Calculated properties

## orthorhombic VW2 (No. 69)
PET-OMAD-S (machine-learned potential) results
remark: without LO-TO splitting
highest zone-center phonon frequency: 268 cm-1

## W2Ag (Fmmm)
MACE-MPA-0 (machine-learned potential) results
remark: without LO-TO splitting
highest zone-center phonon frequency: 115 cm-1

## NbMo5 (Cmmm)
PBEsol results
remark: without LO-TO splitting
highest zone-center phonon frequency: 267 cm-1

## orthorhombic ZnTiO3 (zinc metatitanate) (No. 33)
MACE-MPA-0 (machine-learned potential) results
remark: without LO-TO splitting
highest zone-center phonon frequency: 770 cm-1

## monoclinic Mg2SnBr6 (No. 12)
PBE+D3(BJ) results
remark: without LO-TO splitting
highest zone-center phonon frequency: 287 cm-1

## monoclinic PtPdTe4 (No. 14)
PBEsol results
remark: without LO-TO splitting
highest zone-center phonon frequency: 162 cm-1

## In2SeS (R3m)
BLYP+D3 results
remark: without LO-TO splitting
highest zone-center phonon frequency: 251 cm-1

## monoclinic Fe4Ni (No. 12)
MACE-MPA-0 (machine-learned potential) results
remark: without LO-TO splitting
highest zone-center phonon frequency: 248 cm-1

## orthorhombic IrNiGeSi (No. 26)
PBEsol results
remark: without LO-TO splitting
highest zone-center phonon frequency: 388 cm-1

## TiPtSi2 (Pmn21)
MACE-MPA-0 (machine-learned potential) results
remark: without LO-TO splitting
highest zone-center phonon frequency: 311 cm-1

## AlInO3 (R3c)
MACE-MPA-0 (machine-learned potential) results
remark: without LO-TO splitting
highest zone-center phonon frequency: 650 cm-1

## orthorhombic CoNiB2 (No. 38)
PBE results
remark: without LO-TO splitting
highest zone-center phonon frequency: 747 cm-1

## PdNiSi2 (Pmm2)
SevenNet-l3i5 (machine-learned potential) results
remark: doubtful: it relaxed to a cell whose proportions differ from the given one's by over 8%; without LO-TO splitting
highest zone-center phonon frequency: 435 cm-1

## rhombohedral Pb4SnSeTe4 (No. 160)
PET-OMAD-S (machine-learned potential) results
remark: without LO-TO splitting
highest zone-center phonon frequency: 137 cm-1

## trigonal ordered Hg0.5Zn0.5Se0.5Te0.5 (No. 156)
Stillinger-Weber (force field) results
remark: without LO-TO splitting
highest zone-center phonon frequency: 306 cm-1

## Zn5S3SeTe (Imm2)
PET-OMAD-S+D3(BJ) (machine-learned potential) results
remark: without LO-TO splitting
highest zone-center phonon frequency: 318 cm-1

## orthorhombic Nb2MnSi6 (No. 21)
MACE-MPA-0 (machine-learned potential) results
remark: without LO-TO splitting
highest zone-center phonon frequency: 437 cm-1

## Li2AgCd (F-43m)
PBEsol results
remark: without LO-TO splitting
highest zone-center phonon frequency: 353 cm-1

## Ge2NPO (Cc)
MACE-MPA-0 (machine-learned potential) results
remark: without LO-TO splitting
highest zone-center phonon frequency: 618 cm-1

## orthorhombic TaW3 (No. 65)
EAM (force field) results
remark: without LO-TO splitting
highest zone-center phonon frequency: 222 cm-1

## hexagonal BP (boron phosphide) (No. 194), isolated sheet, 1 layer
rev-vdW-DF2 results
remark: without LO-TO splitting
highest zone-center phonon frequency: 958 cm-1

## VPtNi (Imm2)
MACE-MPA-0 (machine-learned potential) results
remark: without LO-TO splitting
highest zone-center phonon frequency: 220 cm-1

## orthorhombic ordered InTe0.5Se0.5 (No. 31)
MACE-MPA-0+D3(BJ) (machine-learned potential) results
remark: without LO-TO splitting
highest zone-center phonon frequency: 206 cm-1

## trigonal CaZrO3 (calcium zirconium oxide) (No. 156)
LDA results
remark: without LO-TO splitting
highest zone-center phonon frequency: 630 cm-1

## monoclinic ordered CuIn0.5Al0.5O2 (No. 12)
MACE-MPA-0+D3(BJ) (machine-learned potential) results
remark: without LO-TO splitting
highest zone-center phonon frequency: 675 cm-1

## rhombohedral CoAuIn4 (No. 166)
MACE-MPA-0 (machine-learned potential) results
remark: without LO-TO splitting
highest zone-center phonon frequency: 194 cm-1

## Cu6Zn (R-3m)
PET-MAD-S 1.6 (machine-learned potential) results
remark: without LO-TO splitting
highest zone-center phonon frequency: 248 cm-1

## La2YLuO6 (P3m1)
MACE-MPA-0+D3(BJ) (machine-learned potential) results
remark: without LO-TO splitting
highest zone-center phonon frequency: 578 cm-1

## monoclinic ordered In0.2Ga0.4Al0.4As (No. 8)
PET-MAD-S 1.6+D3(BJ) (machine-learned potential) results
remark: without LO-TO splitting
highest zone-center phonon frequency: 366 cm-1

## orthorhombic CrFe2 (No. 69)
PET-OMat-S (machine-learned potential) results
remark: not the ground state; without LO-TO splitting
highest zone-center phonon frequency: 280 cm-1

## rhombohedral BiSbSe3 (No. 160)
PBE+D3(BJ) results
remark: without LO-TO splitting
highest zone-center phonon frequency: 193 cm-1

## hexagonal Sr2AgAuBi2 (No. 187)
PBE results
remark: without LO-TO splitting
highest zone-center phonon frequency: 125 cm-1